Computed values

formula  symmetry  system  functional  result  observed
Li5Nb3O6F2  Cm, #8  NM calculation  r²SCAN  density 4.44 g/cm³; cohesive energy 5.53 eV/atom  -
Y3MgH4  P4/mmm, #123  -  r²SCAN  density 3.88 g/cm³; energy above competing phases 15 meV/atom; cohesive energy 3.54 eV/atom; states at Fermi level 0.37 per eV per atom  -
Mg3Ti4Mo2N9  I4_1/a, #88  -  r²SCAN  density 5.55 g/cm³; cohesive energy 5.71 eV/atom; states at Fermi level 0.272 per eV per atom  -
LiIrPtZn  I4/mmm, #139  -  r2SCAN+rVV10  density 14.20 g/cm³; cohesive energy 4.54 eV/atom; states at Fermi level 0.61 per eV per atom  -
TiMnH4  P4/mmm, #123  -  r²SCAN  density 4.30 g/cm³; energy above competing phases 6 meV/atom; cohesive energy 3.16 eV/atom; states at Fermi level 0.23 per eV per atom  -
elemental selenium (Se)  C2/m, #12  -  GGA-PBE  density 4.03 g/cm³; energy above competing phases 63 meV/atom; cohesive energy 2.57 eV/atom  Se (P3121): cohesive energy = 227.07 kJ/mol (atomisation enthalpy); Se (phase not stated): density = 4.8 g/cm³ (given as specific gravity)
LaAlGe  Cmcm  -  r²SCAN  density 5.72 g/cm³; cohesive energy 4.49 eV/atom; states at Fermi level 0.334 per eV per atom  -
SrCuO3  Pm-3m, #221  -  r²SCAN  density 5.88 g/cm³; cohesive energy 4.37 eV/atom; states at Fermi level 0.506 per eV per atom  -
manganese orthotitanate (Mn2TiO4)  I-42d, #122  -  r2SCAN+U  density 3.85 g/cm³; energy above competing phases 65 meV/atom  Mn2TiO4 (β, cubic spinel, Fd-3m): density = 4.506 g/cm³ (X-ray density)
Fe3Si4As3  R-3m, #166  -  r²SCAN  density 6.26 g/cm³; energy above competing phases 243 meV/atom; cohesive energy 4.10 eV/atom  -
BeMnCrS4  Pnma  -  r²SCAN  density 3.44 g/cm³; energy above competing phases 74 meV/atom; cohesive energy 4.19 eV/atom; states at Fermi level 0.34 per eV per atom  -
NiPd  P4/nmm, #129  -  r²SCAN  density 10.64 g/cm³; energy above competing phases 43 meV/atom; cohesive energy 4.35 eV/atom; states at Fermi level 0.85 per eV per atom  -
SrNiGe3  I4mm, #107  -  r²SCAN  density 6.37 g/cm³; energy above competing phases -14 meV/atom; cohesive energy 4.08 eV/atom; states at Fermi level 0.34 per eV per atom  -
Fr2Sr2BiAs  P2_1/m, #11  -  r2SCAN+rVV10  density 5.96 g/cm³; energy above competing phases 33 meV/atom  -
spinel cadmium thiochromite  Fd-3m, #227  -  GGA-PBE  density 4.18 g/cm³; energy above competing phases -8 meV/atom; cohesive energy 3.75 eV/atom  density = 4.259 g/cm³ (spinel, theoretical density of fully dense material)
SrRh4As3  P4/mmm  -  r²SCAN  density 8.28 g/cm³; energy above competing phases -5 meV/atom; cohesive energy 4.78 eV/atom; states at Fermi level 0.36 per eV per atom  -
AgBi(CO3)2  R-3  -  r2SCAN+rVV10  density 5.66 g/cm³; energy above competing phases 20 meV/atom; cohesive energy 5.08 eV/atom  -
Mg3NiCuSb3  P3m1, #156  -  r²SCAN  density 5.59 g/cm³; cohesive energy 3.05 eV/atom; states at Fermi level 0.416 per eV per atom  -
YSc5Si4  Amm2  -  GGA-PBE  density 3.52 g/cm³; energy above competing phases 61 meV/atom; cohesive energy 5.04 eV/atom; states at Fermi level 0.96 per eV per atom  -
TlTaSe3  Cmc2_1, #36  -  r2SCAN+rVV10  density 7.73 g/cm³; energy above competing phases 41 meV/atom; cohesive energy 4.48 eV/atom; states at Fermi level 0.12 per eV per atom  -
Fe5Be2Si3  R-3m, #166  -  r²SCAN  density 6.51 g/cm³; energy above competing phases 50 meV/atom; cohesive energy 4.69 eV/atom; states at Fermi level 0.48 per eV per atom  -
Tl2Hg3S4  Ibam  no spin  r2SCAN+rVV10  density 8.16 g/cm³; cohesive energy 2.42 eV/atom  -
Y2SiIBr  P3m1, #156  -  r2SCAN+rVV10  density 4.49 g/cm³; energy above competing phases 4 meV/atom; cohesive energy 4.76 eV/atom  -
Fe4HgBi12  Im-3, #204  -  GGA-PBE  density 10.67 g/cm³; energy above competing phases 204 meV/atom; cohesive energy 2.75 eV/atom; states at Fermi level 0.95 per eV per atom  -
divanadium pentoxide (V2O5)  Pmmn, #59  -  GGA-PBE  density 3.00 g/cm³; energy above competing phases 12 meV/atom; cohesive energy 6.06 eV/atom  density = 3.4 g/cm³ (α), cohesive energy = 5.6292 eV per atom (0 K)
V4Cr2C3H3  C2/m, #12  NM calculation  r²SCAN  density 5.98 g/cm³; cohesive energy 4.93 eV/atom; states at Fermi level 0.45 per eV per atom  -
CoNi2Be7  P4/mmm, #123  -  r²SCAN  density 4.75 g/cm³; cohesive energy 4.31 eV/atom; states at Fermi level 0.265 per eV per atom  -
CeMo2O7  P2_1/m, #11  -  r2SCAN+U  density 5.72 g/cm³  -
LiZrPdTl  F-43m  -  r2SCAN+rVV10  density 9.81 g/cm³; energy above competing phases 14 meV/atom; cohesive energy 4.07 eV/atom  -
ZrRh2Si2  I4/mmm, #139  -  r²SCAN  density 7.71 g/cm³; cohesive energy 6.23 eV/atom; states at Fermi level 0.35 per eV per atom  -
LiCuCoF6  P4_2nm, #102  -  r2SCAN+U  density 4.24 g/cm³; energy above competing phases 9 meV/atom  -
La2CI2  P-3m1, #164  -  GGA-PBE  density 5.21 g/cm³; cohesive energy 4.69 eV/atom  -